Computed values

r2SCAN run on ordered GeTe0.5Se0.5 (Cm), no spin finished: average volume per atom = 26 Å^3/atom